Compound; Case; Method; Remark; Ti 2p3/2 BE (vs. EF, calibrated to one measured line) [eV]; Ti 2p XPS chemical shift from the mean line of the electrode interior in the defect-free stack [eV]
o-Hf0.5Zr0.5O2 layer with a TiN(111) electrode on each side; "Ti atom (bonded to 1 O at 2.01 Å and 6 N at 2.17 to 2.24 Å; bonded to the added O; 2.5 Å into the electrode from the electrode's outer plane that the polarization points away from) at interstitial O (2.6 Å into the electrode from the electrode's outer plane that the polarization points towards) in a stack"; LAK ΔSCF on r²SCAN geometries; "atoms' shifts narrowly missed their lab check; one small model of the interface; a lower structure may be missing; the stack's own moments are left out"; 455.34; 0.35